First-principles data

At the LC-ωPBE-D3(BJ)/SMD//B3LYP-D4 with no outer waters level, the aqueous conversion of [RuO2F2(H2O)] (trigonal bipyramidal, triplet) to [RuOF2(OH)2(H2O)] (octahedral, singlet) (balanced by liquid water) (remark: not checked against measurements) shows a ΔG° at 25 °C of 37.3 kJ mol⁻¹.
According to harmonic transition-state theory on RPBE//rev-vdW-DF2, the reaction Ni(cyclo[CCHCHCHCH])(Cp)* → Ni(Cp)* + cyclo[CCHCHCHCH]* on Ni-terminated δ-Ni2Si(100) (axes b < a < c) has a log10 of the rate constant of the forward reaction in s⁻¹ at 200 °C of 7.5, a log10 of the rate constant of the forward reaction in s⁻¹ at 300 °C of 8.4, a log10 of the rate constant of the forward reaction in s⁻¹ at 400 °C of 9.1 and a log₁₀(k_−1/s⁻¹), reverse step, per site with θ = 1 for each reacting adsorbate, T = 300 °C of 11.8.
According to r2SCAN+rVV10, an F atom (bonded to Al of the surface) of reacted XeF2 (split into Xe (with no bond to the surface) and 2 × F (on Al)) on amorphous Al2O3 bearing 7.2 fluorine atoms per square nanometer (coverage 0.90 per nm²) (remark: one small patch, and a learned potential made the glass; the surface is metastable, as it has a lower form; other products may be lower) has a F–Al bond length to the surface of 1.65 Å and a height above the topmost non-hydrogen atom of the adsorbate-free surface of 0.3 Å.
At the scalar-relativistic Hartree-Fock level, an isolated neutral S–Bi atom pair (lowest electronic state found, classical scattering by the repulsive part of the potential, by centre-of-mass energy) (remark: not checked against measurements) shows an elastic momentum-transfer cross section Qm at 100 eV of 4.75 Å², an elastic momentum-transfer cross section Qm at 300 eV of 2.86 Å², an elastic momentum-transfer cross section Qm at 1000 eV of 1.51 Å² and an elastic momentum-transfer cross section Qm at 3000 eV of 0.764 Å².
According to CCSD(T)//ωB97X-D3(BJ), gas-phase negative ion formation via e⁻ + GaH2F → GaH2⁻ + F (remark: not checked against measurements) has a 0 K thermochemical limit for the reaction of 4.55 eV.
At the HSE06 level, Gd at the Zr position (GdZr) in triclinic ordered Hf0.5Zr0.5O2 (space group P-1) (an ordered alloy) shows a Gd–O nearest-neighbour bond length for charge +1 of 2.20 Å, a Gd off-site displacement, q = +1 of 0.20 Å, a Gd–O nearest-neighbour bond length for charge -1 of 2.20 Å and a Gd off-site displacement, q = -1 of 0.05 Å.
According to r2SCAN, Ge at the C position (GeC) in cubic tantalum monocarbide (TaC) (space group Fm-3m) has a net Bader charge of germanium of -1.18 e, a Ge site moment, m(Ge) of 0.0 μB, an Ω_rel of 12.8 Å3 and a closest Ge-Ta contact of 2.43 Å.
According to r2SCAN, a free-standing 1.18 nm thick (111) film of Al3Sc (space group Pm-3m) (5 atomic layers, 300 K, current along [10-1]) (remark: not checked against measurements) has a width-normalised ballistic conductance for a chemical potential shift of -0.2 eV of 5.56 G₀/nm, a width-normalised ballistic conductance for a chemical potential shift of -0.1 eV of 5.03 G₀/nm, a width-normalised ballistic conductance for a chemical potential shift of +0.1 eV of 5.77 G₀/nm and a width-normalised ballistic conductance for a chemical potential shift of +0.2 eV of 6.43 G₀/nm.
According to LC-ωPBE-D3(BJ)/SMD//B3LYP-D4, the aqueous oxidation of the In-Sb bond of InCl2(H2O)-SbH2 (a cluster model of InSb) by Br2 (3 further explicit waters, etchant at 1 mol/L, one-step oxidation) (remark: this method missed its lab check; in ωB97M-V/SMD it lies below a neighboring minimum, so is no barrier from that side; includes the metal's uptake of water; the metal may hold too few waters) has a free energy of activation (ΔG‡) measured from the separate reactants for rupture of the In-Sb and Br-Br bonds to give new In-Br and Sb-Br bonds at 25 °C of 43.9 kJ mol⁻¹.
According to rev-vdW-DF2, MoCp(NO) adsorbed on Mo(110) has an intra-adsorbate Mo–N bond length of 2.05 Å and an intra-adsorbate N–O bond length of 1.45 Å.
At the ωB97M-V//ωB97X-D3(BJ) level, gaseous Ti(OH)3⁻ (singlet, anion of: trihydroxotitanium) shows an electronic energy of the triplet state with respect to the singlet state of 0.23 eV.
At the r2SCAN on PBEsol geometries level, Mg_Cu at the 1/2⟨110⟩ edge dislocation in cubic copper (Cu) (space group Fm-3m) (Burgers vector 1/2⟨110⟩, line along ⟨112⟩, glide plane (111), one defect per 8.7 Å of line) (remark: this method missed its lab check) shows a binding energy to the dislocation (positive = attractive) of 0.32 eV.
At the transition-state theory on r2SCAN+rVV10 level, the reaction HfCp(OMe)3 → Hf(C5H5)(OMe)2* + OMe* (HfCp(OMe)3 = (cyclopentadienyl)trimethoxohafnium) on bare Co(0001) slab (0.84 nm² cell, gas at 10 Pa) (remark: this method missed its lab check on sticking probabilities; crowded by its periodic images) shows a log10(A / s⁻¹) for the reaction from the adsorbed state at 250 °C of 12.2 and a log10 of the rate constant from the adsorbed state in s⁻¹ at 250 °C of 9.5.
At the transition-state theory on ωB97M-V//r2SCAN+rVV10 level, the reaction [C6H5S]* + Hf(NMe2)4 → NMe2* + [C6H5S]Hf(NMe2)3 (Hf(NMe2)4 = tetrakis(dimethylamido)hafnium) at a full inhibitor layer of benzenethiol (bound by PhSH + OH* → C6H5S* + H2O; 4.2 per nm²), less one molecule per cell, on amorphous HfO2 with 6.7×10¹⁴ OH/cm² (1.19 nm² cell, gas at 10 Pa) (remark: not checked against measurements; from a constrained structure, not a true saddle; one patch of a glass that a learned potential made; the true top may be higher; with estimated vibrations) shows an activation energy of the reaction from the adsorbed state, from the local Arrhenius slope at 250 °C of 0.16 eV, a log10 of the rate constant from the adsorbed state in s⁻¹ at 250 °C of 7.6 and a log10 γ (γ = reaction probability per collision) at 250 °C of -2.3.
According to CCSD(T)//ωB97X-D3(BJ), the gas-phase dissociative ionization e⁻ + InMe(OH) → InMe⁺ + OH + 2 e⁻ (remark: not checked against measurements) has a 0 K thermochemical limit for the reaction of 9.85 eV.
At the r2SCAN on a learned potential's geometries level, one nitrogen atom introduced into the amorphous WSi2 structure (mean over cells) (remark: a learned potential made the glass) shows a mean hop length along the easiest endless path of 1.1 Å.
According to optB88-vdW//rev-vdW-DF2, CCHCHCHCHC adsorbed on Ir(111) (remark: the same calculation in rev-vdW-DF2 missed its lab check) has a formation energy with CH4(g) and H2(g) as reference states of 5.53 eV.
According to LDA, rocksalt Al0.75Sc0.25N co-doped with 2.08% Mg on the cation sublattice and 2.08% O on the anion sublattice (stress-free, one quasi-random Al35Sc12MgN47O cell) (remark: the same calculation in r2SCAN+rVV10 missed its lab check) has an energy referenced to the wurtzite polymorph of 46.0 meV per formula unit.
According to B2GP-PLYP-D3(BJ)//ωB97X-D3(BJ), the gas-phase ion-pair dissociation e⁻ + BBr2(SH) → BBr(SH)⁺ + Br⁻ + e⁻ (remark: not checked against measurements) has a 0 K thermochemical limit for the reaction of 8.02 eV.
According to HSE06, a B–vacancy defect pair (BSi–VSi) in zincblende Si0.5Ge0.5 (an ordered alloy, charge 0, spin 1/2, about Cs symmetry, nucleus: Ge with 3 Si at 2.40 to 2.41 Å, with the most spin) has a net spin within the atom's Voronoi cell of 0.418 electrons, a s contribution to the site's PAW-sphere spin magnetisation of 0.051 electrons, an atomic p spin population ρp (PAW sphere) of 0.188 electrons and a Nd↑ − Nd↓ in the atom's PAW sphere of -0.001 electrons.
According to HSE06 ΔSCF, an O atom (bonded to 1 Si at 1.63 Å and 2 Al at 1.87 to 1.88 Å; 2.5 Å from the defect's centre; 1.1 Å into the amorphous Al2O3 from the interface) at an O vacancy with added F (charge +1; 0.3 Å into the amorphous Al2O3 from the interface) in a stack of bilayer of a-Al2O3 on top of a-SiO2 (remark: atoms' shifts narrowly missed their lab check; one small model of the interface; includes a wider rearrangement of the stack) has an O 1s core-level shift relative to the same atom in the defect-free structure of 1.45 eV.
At the a mean-field microkinetic model on rev-vdW-DF2 (worse than guessing on published processes) level, thermal ALD of Ru on Ru(10-15) from Ru(EtCp)2, then O2, then H2 (doses: 10 Pa for 2 s then 100 Pa for 10 s then 100 Pa for 10 s, with 5 s purges) (remark: this model missed its lab check; every site acts as a step edge in the model; the precursor already loosens a ligand as it lands; the model has no sink for the precursor's carbon, so any that stays limits growth; no sign that the precursor is stable; the precursor may go on decomposing, so the real window may end far lower; the film may be impure) shows an upper temperature limit of the ALD window (scanned from 50 to 400 °C) of 400 °C.
At the LAK ΔSCF on r2SCAN geometries level, an In atom (neighbours O at 2.13, 2.15, 2.18, 2.22, 2.32 and 2.36 Å; nearest metal Ga at 2.89 Å) in amorphous In-Ga-Zn oxide (In:Ga:Zn = 1:1:4) (defect-free, quenched sample 4) (remark: not checked against measurements; a learned potential made the glass) shows a ΔEB(In 3d) with respect to the pristine-film In average of 0.00 eV.
According to r2SCAN+rVV10 with HSE06 band edges, Nb on In's site in zinc-blende InAs (space group F-43m) (remark: this method missed its lab check) has a lowest stable defect charge state of 0.00 e.
At the rev-vdW-DF2//r2SCAN+rVV10 level, AlMe3 adsorbed on hydroxylated hexagonal La2O3(0001), with 10.0 OH per nm² (coverage 0.83 per nm², intact) (remark: not checked against measurements; one of several forms of this termination; the surface is metastable, as it has a lower form; a bond of the surface opens) shows an energy of adsorption from one-half of an isolated hexamethyldialuminum molecule of -1.46 eV.
At the RPBE//rev-vdW-DF2 level, the reaction Ti(CH3)Cl3(g) + 7/2 SiH4(g) → TiSi2(s) + 3/2 SiCl2(g) + 13/2 H2(g) + CH4(g) (remark: this method missed its lab check, putting depositions too far uphill) shows a reaction energy (electronic) of 1.13 eV, a reaction free energy at 200 °C with each gas at 1 bar of -1.36 eV, a reaction free energy at 300 °C with each gas at 1 bar of -1.85 eV and a reaction free energy at 400 °C with each gas at 1 bar of -2.34 eV.
At the HSE06 level, a C–P defect pair (CN–PSi) in beta-trisilicon tetranitride (charge +1, spin 1/2, on the N site with 3 Si at a mean 1.73 Å, about Cs symmetry, nucleus: C with 1 P at 1.74 Å and 2 Si at 1.84 to 1.85 Å, part of the defect and with the most spin) shows an A_iso(¹³C) of 67.1 MHz, a ¹³C anisotropic hyperfine parameter b (A∥ = a + 2b) of 65.5 MHz, a net spin within the atom's Voronoi cell of 0.707 electrons, a s contribution to the site's PAW-sphere spin magnetisation of 0.022 electrons and an atomic p spin population ρp (PAW sphere) of 0.365 electrons.
At the PBEsol on rescaled r2SCAN geometries level, an unsupported (101) film with a thickness of 1.78 nm, made of tetragonal moly disilicide (MoSi2) (space group I4/mmm) (18 atomic layers, both faces Si-terminated and cut 0.99 Å above the next Mo layer, 300 K, current along [010]) (remark: not checked against measurements) shows a width-normalised ballistic conductance for a chemical potential shift of -0.2 eV of 10.2 G₀/nm, a width-normalised ballistic conductance for a chemical potential shift of -0.1 eV of 9.02 G₀/nm, a width-normalised ballistic conductance for a chemical potential shift of +0.1 eV of 7.68 G₀/nm and a width-normalised ballistic conductance for a chemical potential shift of +0.2 eV of 6.60 G₀/nm.
At the r2SCAN+rVV10 level, a rock-salt MgO supercell with 2 of its 16 Mg atoms replaced by Be (one quasi-random cell, (001) film clamped to the lattice of VN, space group P1, pseudocubic axes a ≤ b) (remark: this method missed its lab check; r2SCAN+rVV10 missed a lab check of how strain shifts anatase's soft mode) shows a soft-mode frequency (E ∥ a) of 496 1/cm, a soft TO mode frequency for E ∥ b of 500 1/cm, a wavenumber of the soft transverse optical phonon polarised along c of 384 1/cm, a Δε_soft/ε_ion along a of 0.09, a ratio of the soft-mode dielectric strength to the ionic permittivity along b of 0.12 and a relative weight of the soft mode in the phonon part of the permittivity (E ∥ c) of 0.12.
According to PBE0-D3(BJ)//ωB97X-D3(BJ), the electron-attachment-induced cleavage of vapor-phase InOI into neutral InO and the atomic iodine anion (remark: not checked against measurements) has a 0 K thermochemical limit for the reaction of -0.81 eV.
At the PBEsol on HSE06 geometries level, Mn at the Si position (MnSi) in 4H-carborundum (4H polytype, charge 0, spin 3/2, on the hexagonal site of Si, about C3v symmetry, nucleus: Mn with 4 C at 1.96 to 2.00 Å, part of the defect and with the most spin) (remark: may be spin-contaminated) shows a net spin within the atom's Voronoi cell of 2.745 electrons.
According to r2SCAN, cubic titanium mononitride (TiN) (space group Fm-3m) (in biaxial tension in (111), equal strains in the plane, free along its normal) has an εzz at εxx = εyy = 0.8% of -0.5 %, an εzz at εxx = εyy = 2% of -1.3 %, an εzz at εxx = εyy = 4% of -2.5 %, an εzz at εxx = εyy = 6% of -3.7 % and an εzz at εxx = εyy = 8% of -4.8 %.